r²SCAN-L gives GaB4P4Sb (I-4) a calculated widest gap near the Fermi level of 1.213 eV and a calculated gap between filled and empty levels of 1.213 eV.

HSE06 predicts that a V_Nb^{0} center (site 2 of 4) in AsNb2P (No. 5) (relative to the pure elements, supercell of 36 atoms) (remark: doubtful: it includes the strain energy of another functional's geometry) has a formation energy of 4.92 eV.

HSE06 predicts that scheelite gadolinium vanadate has a magnetic moment of 1.17 μB/atom.

PBEsol predicts that the (11-20) surface of GaGeSb (No. 166) (8.4 Å slab) has a calculated band gap of 0.00 eV.

vdW-DF-C09 gives a Ti_Au center in Au2Nb (No. 191) (substitution level 1/18) (remark: doubtful: it includes the strain energy of another functional's geometry) a substitution energy of 0.41 eV.

PET-OMAD-S (machine-learned potential) predicts that LiZrRhSn (F-43m) has a formation energy of -0.77 eV/atom.

r2SCAN predicts that the (10-10) surface of CdSe4Sn3 (No. 166) (6.0 Å slab) has an ionization potential of 4.81 eV.

HSE03 gives the (010) surface of FePd2Ni6 (C2/m) (5.3 Å film) a work function of 4.30 eV.

r2SCAN gives Al3CeNiSi (No. 8) a density of 5.027 g/cm³, a mean distance to the nearest neighbour of 2.509 Å, a lattice constant a of 15.59 Å, a lattice constant b of 4.021 Å, a lattice constant c of 6.491 Å and a β of the conventional cell of 91.40 °.

HISS gives the (100) surface of Y3InS (Cmcm) (3.9 Å film) (remark: doubtful: it includes the strain energy of another functional's geometry) a surface energy of 1.19 J/m2.

r²SCAN+D3(BJ) predicts that a V_O^{0} center in BaH4O4P2 (No. 68) (44-atom simulation cell) has a mean outward shift of the defect site's first shell of neighbours of -0.233 Å and a largest shift of a host atom of 0.241 Å.

optB88-vdW gives the (11-20) surface of CoIr3 (No. 187) (8.1 Å slab) a magnetic moment of 0.41 μB/atom.